First-principles data

Compound	Symmetry	Method	Minimum optical phonon frequency ω$_{min}$ at the Γ point (imaginary modes negative) [1/cm]
intermetallic Fe$_{2}$PtNi$_{5}$	No. 123	SevenNet-l3i5 (machine-learned potential)	88.12
SnO2	P3121	DFT (r2SCAN)	102.2